HSE06 hybrid DFT gives a vacancy of Hf in monoclinic HfO2 [P21/c] (charge +1, spin 1/2, about C1 symmetry, nucleus: Hf with 7 O at 2.02 to 2.24 Å, 4.22 Å from the atom with the most spin) (remark: a lower, rearranged state exists; the state is in doubt; the isotropic part lacks core polarization) a ¹⁷⁷Hf HFC principal value Aii (lowest in magnitude) of 27.2 MHz, a hafnium-177 hyperfine interaction tensor eigenvalue with the middle absolute value of 27.4 MHz and a largest-magnitude principal value of the ¹⁷⁷Hf hyperfine tensor of 41.9 MHz.
r2SCAN ΔSCF on r2SCAN+rVV10 geometries predicts that a C atom (in C2H4O; bonded to H, O and C, and to N of the surface) of reacted MeCHO (turned into C2H6NO (with NH2 from the slab, on Si)) on amorphous Si2N2O with 1.7 NH2, 3.4 OH and 3.4 NH per nm² (θ = 0.85 nm⁻²) (remark: its lab check passed, but had no case like this; one small patch, and a learned potential made the glass; the surface is metastable, as it has a lower form; other products may be lower) has a C 1s BE (vs. E_vac of the adsorbate-free surface, one-point calibration to experiment) of 292.54 eV.
DFT-LDA predicts that single-layer Ga2S3 with an α-In2Se3-type structure (at -4% biaxial strain, in a form with sixfold metals and the middle anion moved along a lattice vector, on the polar form's lattice) (remark: not checked against measurements) has a ΔE_tot w.r.t. the polar polymorph of 47.79 meV per 5-atom cell.
HSE06 on r2SCAN geometries gives an O atom (bonded to 2 In and 2 Ga; 2.97 Å from the defect) at an O vacancy holding two H (charge 0; as two H on metals; the missing O was bonded to 1 In and 2 Ga; nearest metals Ga at 1.8 Å, In at 2.2 Å, Ga at 2.5 Å, Ga at 2.9 Å and Ga at 3.5 Å) in amorphous In-Ga-O with In:Ga = 3:1 (remark: such values missed their lab check; a learned potential made the glass) an electric quadrupole coupling constant C_Q of the O-17 nucleus of 4.62 MHz.
r2SCAN meta-GGA gives 3C-SiC (space group F-43m) with 0.926% of the Si atoms replaced by N (4.5×10²⁰ cm⁻³) (neutral dopants in a periodic supercell, lattice constants fixed at the undoped r2SCAN values, 3m site symmetry, without SOC) (remark: not checked against measurements) an electron–dopant scattering potential (rms matrix element × cell volume) for states 1.44 Å⁻¹ apart and 0.00 eV from the band edge of 30 eV Å³.
DFT (PBEsol) gives w-Al0.67Sc0.33N:In with In at 12.5% of cation sites (zero stress, one Al26Sc16In6N48 special quasirandom structure (SQS)) a static dielectric constant in the c-plane, strain-clamped of 10.42 and a static dielectric tensor component ε33 at fixed strain of 14.10.
HSE06 ΔSCF on r2SCAN geometries gives an O atom (neighbours Ga at 1.85 Å (which has 4 O), Zn at 1.96 Å (4 O), In at 2.18 Å (5 O), Ga at 2.34 Å (4 O); 2.41 Å from the defect) at an O vacancy holding one H (charge +1; as H on metal; the missing O was bonded to 1 In, 1 Ga and 2 Zn; nearest metals Ga at 1.9 Å, Zn at 2.0 Å, In at 2.3 Å, Zn at 2.6 Å and Ga at 3.5 Å) in reduced-density amorphous InGaZnO4 (ρ = 5.53 g cm⁻³) (remark: not checked against measurements; a learned potential made the glass; without the cell's charged background, about 0.2 eV higher per unit of positive charge) a XPS chemical shift ΔEb of the O 1s level relative to its mean in the defect-free film of 0.10 eV.
PBEsol ΔSCF on HSE06 geometries predicts that an O atom (bonded to 2 Si at 1.57 Å with an angle of 174°; 6.0 Å into the amorphous SiO2 from the interface) in a stack of amorphous SiO2 with an amorphous HfO2 overlayer (remark: atoms' shifts narrowly missed their lab check; one small model of the interface; includes this model's interface dipole) has an oxygen 1s binding energy minus its average over the interior of the amorphous HfO2 layer of 1.57 eV, an initial-state contribution to the O 1s core-level shift relative to the mean line inside the amorphous HfO2 of -0.27 eV and an O 1s binding-energy shift due to final-state effects (reference: average line inside the amorphous HfO2 film) of 1.84 eV.